Calculated properties

[r²SCAN] orthorhombic K2TeIBr3 (Fmm2): E_f = -1.3 eV/atom
[HSE12s] hexagonal La3Pd2NiSn3 (P-62m): calculated Eg = 0.0 eV
[rev-vdW-DF2] rhombohedral CaHgBr2 (R-3m), (11-20) face, 18.7 Å film (remark: doubtful: it includes the strain energy of another functional's geometry): γ_surf = 0.4 J/m^2
[rev-vdW-DF2] monoclinic Sr3Pb5O8 (Cm): E_f = -1.9 eV/atom